Computed values

polar Pca2₁ Hf0.5Zr0.5O2 containing La on 6.25% of cation sites together with compensating O-site vacancies on 1.56% of O sites, (001) film with ε_xx = ε_yy = -2% in the film plane, one Hf15Zr15La2O63 SQS supercell, homogeneous reversal via space group Pbcm, O atoms traversing the cation planes by HSE06 on r2SCAN+rVV10 geometries (remark: not checked against measurements) -> switching barrier 150.8 meV per formula unit
polar orthorhombic ZrO2 (space group 29) with a cation-site Ce fraction of 12.5%, cell relaxed to zero stress, single Zr28Ce4O64 SQS, all units switched together via the tetragonal structure by DFT (PBEsol) (remark: not checked against measurements) -> switching barrier 22.3 meV per formula unit, energy of the reversed state relative to the start, with the dopants left in place 2.8 meV per formula unit, spontaneous polarization (half the charge switched along c) 48.0 μC/cm²
wurtzite AlN with 8.33% Zn and 4.17% Ta on the cation sublattice, fully relaxed, one Al42Zn4Ta2N48 SQS, uniform switching through the layered hexagonal (P6_3/mmc) structure by r2SCAN+rVV10 (remark: not checked against measurements) -> switching barrier 211.3 meV per formula unit, energy of the reversed state relative to the start, with the dopants left in place 1.9 meV per formula unit, spontaneous polarization (half the charge switched along c) 132.3 μC/cm²
wurtzite GaN with 4.17% Mg and 4.17% Si on the cation sublattice, σ = 0, Ga44Mg2Si2N48 SQS (one configuration), lowest path found for P reversal of 48 f.u., no constraint on the path by r2SCAN+rVV10 (remark: not checked against measurements) -> switching barrier 119.2 meV per formula unit